{"formula": "OH-terminated amorphous Al₂O₃ (7.2 OH nm⁻²)", "case": "Ti atom (bonded to 4 F, and to 3 O of the surface) of intact adsorbed TiF4, adsorbed at an areal density of 0.90/nm²", "xc": "r2SCAN ΔSCF on r2SCAN+rVV10 geometries", "remark": "not checked against measurements; one small patch, and a learned potential made the glass; the surface is metastable, as it has a lower form; partly dissociated, with a bond stretched by over 18%; a bond of the surface opens; less sure for a transition metal in a compound", "Ti 2p3/2 initial-state shift vs. Ti bound to 4 F in TiF₄(g) [eV]": -1.10}
{"formula": "clean TiN(100) slab", "case": "surface Ti atom (bonded to 5 N, and to N of the adsorbate; 0.1 Å below the adsorbate-free surface's top heavy atom) beside intact adsorbed imidazole, adsorbed at an areal density of 0.86/nm²", "xc": "r2SCAN ΔSCF on r2SCAN+rVV10 geometries", "remark": "its lab check passed, but had no case like this", "initial-state contribution to the Ti 2p3/2 core-level shift relative to the substrate peak [eV]": 0.25}
{"formula": "clean rutile TiO₂(110) surface", "case": "surface Ti atom (bonded to 5 O, and to Cl of the adsorbate; 1.4 Å below the adsorbate-free surface's top heavy atom; one of 2 alike) beside the adsorbed product of the step MoO2Cl2 → MoO2Cl* + Cl*, adsorbed at an areal density of 0.87/nm²", "xc": "r2SCAN ΔSCF on r2SCAN+rVV10 geometries", "remark": "its lab check passed, but had no case like this; the product may have lower forms; less sure for a transition metal in a compound", "initial-state contribution to the Ti 2p3/2 core-level shift relative to the substrate peak [eV]": 0.09}